DFT results

Pb$_2$NI (R$\bar{3}$m, No. 166)
functional: SevenNet-0 (machine-learned potential)
V/N: 27.0 Å^3/atom

silicon dioxide (C2, No. 5), under biaxial strain of -1.5% in the (001) plane
functional: PET-OMat-S+D3(BJ) (machine-learned potential)
strain energy per atom: 2.525 meV per atom
mean biaxial stress (tension positive): -1.397 GPa

ZnSc$_2$O$_4$ (Fd$\bar{3}$m, No. 227)
functional: r2SCAN+D3(BJ)
V/N: 11.8 Å^3/atom

cubic calcium titanium oxide (Pm$\bar{3}$m, No. 221)
functional: GGA-PBEsol
electron band mass: 0.53 m₀

TaNbC$_2$ (R$\bar{3}$m, No. 166)
functional: rSCAN
density of states N(E) averaged over approximately E$_F$ ± 0.2 eV: 0.319 states/eV per atom
⟨v$_F$⟩: 7.773 10⁵ m/s

CaMg3H8 (Immm)
functional: GGA-PBEsol
harmonic mean of the directional hole effective masses: 0.808 m₀

Pb$_2$Zr$_2$N$_3$F$_3$ (Pmmm, No. 47), 10 GPa
functional: GGA-PBE
lattice constant a: 4.004 Å
unit-cell parameter b: 4.168 Å
unit-cell parameter c: 8.581 Å
crystallographic density D$_x$: 8.069 g/cc
avg. NN distance r$_{NN}$: 2.230 Å
minimum first-shell coordination distance d$_{min}$ of F: 2.074 Å

Hf$_2$S$_3$O (P2$_1$, No. 4), under biaxial strain of -1.2% in the (001) plane
functional: GGA-PBE
electron band mass: 0.87 m₀

Sc2TaNbO8 (C2)
functional: LAK
remark: doubtful: it includes the strain energy of another functional's geometry
formation enthalpy: -3.42 eV/atom

ZrVCo (Amm2, No. 38)
functional: GGA-PBE
lattice constant a: 8.052 Å
unit-cell parameter b: 5.101 Å
unit-cell parameter c: 8.831 Å

Ge$_3$Si (R3m, No. 160), under biaxial strain of +1.2% in the (11$\bar{2}$0) plane
functional: GFN1-xTB (tight binding)
strain energy per atom: 2.885 meV per atom
mean biaxial stress (tension positive): 1.607 GPa

InGaAl2O6 (R3), under 2 GPa
functional: GGA-PBEsol
V/N: 9.7 Å^3/atom

Ca$_2$CoVO$_6$ (Cm, No. 8)
functional: r2SCAN meta-GGA
net magnetization: 0.00 μB/atom

HCdOCl (P6$_3$mc, No. 186), uniaxially strained by +1.2% along [11$\bar{2}$0]
functional: GGA-PBE
strain energy per atom: 0.368 meV per atom
uniaxial stress (+ tensile, − compressive): 0.673 GPa

Al$_3$In (I4/mmm, No. 139), under biaxial strain of -1% in the (001) plane
functional: PET-OMat-S (machine-learned potential)
lowest optical phonon frequency at Γ (imaginary shown as negative): 112.5 cm-1

CsCl-type ZrRu, 3 GPa
functional: GGA-PBEsol
calculated energy band gap: 0.00 eV

chromium(II) selenide (Fm$\bar{3}$m, No. 225), 3 GPa
functional: GGA-PBEsol
calculated energy band gap: 0.00 eV

In$_2$GaAs$_2$Sb (P$\bar{3}$m1, No. 164)
functional: optB88-vdW
calculated energy band gap: 0.00 eV

NbPI (P$\bar{6}$m2, No. 187)
functional: r2SCAN meta-GGA
density of states N(E) averaged over approximately E$_F$ ± 0.2 eV: 0.839 states/eV per atom

Zn$_4$SSe$_2$Te (Pm, No. 6)
functional: LAK
remark: doubtful: it includes the strain energy of another functional's geometry
formation enthalpy: -0.83 eV/atom

La$_2$FeCoO$_6$ (C2/c, No. 15)
functional: PET-OMat-S (machine-learned potential)
V/N: 11.9 Å^3/atom

MgLaYO$_4$ (I4mm, No. 107)
functional: PET-MAD-S 1.6 (machine-learned potential)
V/N: 12.6 Å^3/atom

tungsten disulphide, freestanding sheet, +0.8% equibiaxial in-plane strain
functional: GGA-PBE
strain energy per atom: 1.870 meV per atom
mean in-plane 2D stress (positive = tensile): 1.371 N/m

elpasolite-type Cs$_2$AgInF$_6$
functional: PW91
VRH shear modulus G: 13.47 GPa
Hill-averaged Young's modulus: 36.38 GPa
c$_{11}$: 59.37 GPa
c$_{12}$: 31.29 GPa
c$_{44}$: 13.10 GPa

Ta$_3$W$_4$Ag (Pm, No. 6)
functional: SevenNet-0 (machine-learned potential)
remark: without LO-TO splitting
maximum zone-center phonon frequency (no LO-TO splitting): 198 cm-1

Sc$_2$As$_2$Te$_3$ (R$\bar{3}$m, No. 166)
functional: PBE+D3(BJ)
V/N: 25.3 Å^3/atom

TaVO$_5$ (Cmcm, No. 63), same cell size and shape as TaNbO$_5$
functional: HSE06 hybrid DFT
calculated energy band gap: 1.20 eV

W$_3$MoS$_8$ (Imm2, No. 44), under biaxial strain of +2% in the (010) plane, other dimensions fixed
functional: GGA-PBE
electron band mass: 0.54 m₀

GaB$_3$N$_2$P$_2$ (Pmm2, No. 25)
functional: GFN1-xTB (tight binding)
remark: doubtful: it relaxed to a cell whose proportions differ from the given one's by over 8%
V/N: 15.3 Å^3/atom

TaNbO$_4$ (Cmmm, No. 65)
functional: revPBE
formation enthalpy: -2.53 eV/atom

orthorhombic Ag$_3$Sn, under biaxial strain of +3% in the (010) plane
functional: GGA-PBE
density of states N(E) averaged over approximately E$_F$ ± 0.2 eV: 0.287 states/eV per atom
mean biaxial stress (tension positive): 3.537 GPa

WMo$_2$VS$_8$ (P$\bar{6}$m2, No. 187)
functional: DFT-LDA
remark: doubtful: it includes the strain energy of another functional's geometry
formation enthalpy: -1.26 eV/atom